Simulation summary

At the r2SCAN level, Cd6Si5Sb12 (space group I-43m) shows an enthalpy of formation of 0.07 eV/atom.

At the r2SCAN+rVV10 level, Al2BiSb (space group R3m) shows an enthalpy of formation of -0.10 eV/atom.

At the r2SCAN+rVV10 level, AgBi8Cu7O8S8 (space group Pm) (no spin) shows an enthalpy of formation of -0.80 eV/atom.

According to r2SCAN, ordered Ba0.75Sr0.25HfO3 (space group Im-3m) has an enthalpy of formation of -3.64 eV/atom.

Experimentally, PdHg (P4/mmm) has a formation enthalpy of -11.3 kcal/mol, or -0.245 eV/atom. According to r2SCAN, PdHg (space group P6_3/mmc) has an enthalpy of formation of -0.13 eV/atom.

According to r2SCAN, Ca2BiScGe2O9 (space group P21/c) has an enthalpy of formation of -2.52 eV/atom.

At the r2SCAN+rVV10 level, Li4In7AlGe4Sb4 (space group R3m) shows an enthalpy of formation of -0.25 eV/atom.

At the r2SCAN+rVV10 level, MoNOF7 (space group P1) shows an enthalpy of formation of -2.07 eV/atom.

According to PBEsol, Ti4C3 (space group R-3m) has an enthalpy of formation of -0.82 eV/atom.

At the r2SCAN+rVV10 level, Hf3BSe2 (space group P6_3/mmc) shows an enthalpy of formation of -1.28 eV/atom.

At the r2SCAN+rVV10 level, Cu3TaTe4 (space group P-43m) shows an enthalpy of formation of -0.29 eV/atom.

At the r2SCAN level, Rb4La2BiSbF16 (space group P1) shows an enthalpy of formation of -3.37 eV/atom.

According to r2SCAN, Tc2N (space group P6_3/mmc) has an enthalpy of formation of -0.21 eV/atom.

According to r2SCAN+D4, PtTe (space group R-3m) has an enthalpy of formation of -0.38 eV/atom.

According to HSE06, Lu2Sn2O7 (space group P41212) has an enthalpy of formation of -2.49 eV/atom.

At the r2SCAN level, MnCoZn2 (space group I4/mmm) shows an enthalpy of formation of -0.13 eV/atom.